According to DFT (LDA), ordered Sn0.25Si0.75O2 (space group Pmmm, #47) (remark: doubtful: it includes the strain energy of another functional's geometry) has a formation energy per atom of -2.65 eV atom⁻¹. According to MACE-MPA-0+D3(BJ) (machine-learned potential), a sheet of ZrSn2S6 has a formation energy per atom of -0.78 eV atom⁻¹. According to DFT-r2SCAN, HfMoN2 (space group P-6m2, #187) has a formation energy per atom of -0.95 eV atom⁻¹. According to DFT (LDA), Cd6S3TeSe2 (space group P31m, #157) (remark: doubtful: it includes the strain energy of another functional's geometry) has a formation energy per atom of -0.52 eV atom⁻¹. At the DFT-PBEsol level, Ti6NbMoCo16 (space group I-42m, #121) shows a formation energy per atom of -0.28 eV atom⁻¹. At the DFT (LDA) level, NaLiNb2O6 (space group R3, #146) (remark: doubtful: it includes the strain energy of another functional's geometry) shows a formation energy per atom of -2.83 eV atom⁻¹. According to DFT-r2SCAN, LaCu2Pt3 (space group Cmmm, #65) has a formation energy per atom of -0.71 eV atom⁻¹. At the PET-MAD-S 1.6 (machine-learned potential) level, Ti12In2GaSn (space group P-6m2, #187) shows a formation energy per atom of -0.27 eV atom⁻¹. At the SevenNet-0+D3(BJ) (machine-learned potential) level, ordered Sn0.5Ge0.5O2 (space group P2_1/c, #14) shows a formation energy per atom of -1.76 eV atom⁻¹. At the DFT (LDA) level, MnSe (space group Fm-3m, #225) shows a formation energy per atom of -0.03 eV atom⁻¹. Experimentally, MnSe (α, Fm-3m) has a formation enthalpy of -177.9 kJ/mol (298.15 K, evaluated from high-temperature and solubility data). At the DFT-PBEsol level, Mo2Co2NiSi4 (space group P3m1, #156) shows a formation energy per atom of -0.25 eV atom⁻¹. According to PET-OMAD-S (machine-learned potential), ordered Ta0.5Nb0.5N (space group C2, #5) has a formation energy per atom of -1.29 eV atom⁻¹.